Simulation summary

1. a-La2Si2O7, one triplet O2 molecule, most stable site in a single supercell, center 2.67 Å from the nearest unperturbed host atom, shortest guest–host distance d(O–O) = 2.65 Å, static: r2SCAN+rVV10 (remark: a learned potential made the glass; the search can miss sites where the gas takes an electron or reacts) net AIM charge on the molecule -0.06 e, fraction of the gas-phase spin moment remaining localized on the molecule 0.97, intramolecular bond length 1.224 Å, maximum displacement d_max of any glass atom 0.11 Å, strain energy E_strain of the host glass 0.07 eV
2. bond-switching model of amorphous SiO2 at normal density, one HCl molecule, at rest in the lowest-energy site of one cell, centered 3.1 Å from the nearest atom of the pristine glass, shortest contact H–O 1.89 Å: r2SCAN+rVV10 (remark: the glass is a bond-switching model) net AIM charge on the molecule 0.00 e, intramolecular bond length 1.295 Å, maximum displacement d_max of any glass atom 0.08 Å, strain energy E_strain of the host glass 0.05 eV
3. a-TiSi2O6, one Cl2 molecule, at rest in the lowest-energy site of one cell, centered 3.08 Å from the nearest atom of the pristine glass, shortest contact Cl–Ti 2.97 Å: r2SCAN+rVV10 (remark: a learned potential made the glass; for the intact gas, which may also react with the glass) net AIM charge on the molecule 0.01 e, intramolecular bond length 1.983 Å, maximum displacement d_max of any glass atom 0.09 Å, strain energy E_strain of the host glass 0.03 eV
4. a-Nb2O5, one N2 molecule, at one cell's bottleneck, in a ring of 7 Nb and 7 O atoms, centred 2 Å from the nearest atom of the undisturbed glass, closest contact N to O 2.38 Å, at the transition state: r2SCAN+rVV10 (remark: a learned potential made the glass; bonds of the glass change; a lower path may be missing) net AIM charge on the molecule -0.07 e, intramolecular bond length 1.114 Å, maximum displacement d_max of any glass atom 1.25 Å, strain energy E_strain of the host glass 1.54 eV, residual strain energy after gas removal 0.12 eV